Calculated properties

Q: What does r2SCAN+D3(BJ) give for W2S3Se (Cm, no. 8) ((100) in-plane biaxial strain of +1.2%) (remark: doubtful)?
A: The electron band mass is 0.46 mₑ.

Task: estimate the SevenNet-0 (machine-learned potential) result for SrSbVO5 (P-1, no. 2) ((100) in-plane biaxial strain of -3%).
Answer: mean atomic volume 16 Å^3/atom

Task: estimate the LDA+U result for KLiMnO2 (C2/m, no. 12) (↑↓↑↓ spin stacking of (010) planes) (remark: doubtful: it includes the strain energy of another functional's geometry).
Answer: energy relative to the FM-initialized state -0.78 meV per Mn atom

Task: estimate the HSE06+D3(BJ) result for C8H24Cl2AgN4O8 (P-1).
Answer: electronic density of states near the Fermi level (within about 0.4 eV) 0.060 states/eV per atom

Task: estimate the r²SCAN result for stannite Cu2ZnGeSe4 (I-42m) (+2.25% biaxial strain in the (110) plane).
Answer: strain energy per atom 8.359 meV atom⁻¹ and half-trace of the in-plane stress tensor (compression negative) 2.683 GPa

Task: estimate the RPA@r2SCAN result for BaPtIrSi2 (I-4m2, no. 119).
Answer: heat of formation -0.7 eV/atom

Q: What does rev-vdW-DF2 give for In2PbF4 (I4/mmm)?
A: The mean atomic volume is 19 Å^3/atom.

Q: What does GGA-PBEsol give for PbSnO3 (I4/mcm) (+1.5% biaxial strain in the (001) plane)?
A: The strain energy per atom is 4.470 meV atom⁻¹ and the half-trace of the in-plane stress tensor (compression negative) is 3.611 GPa.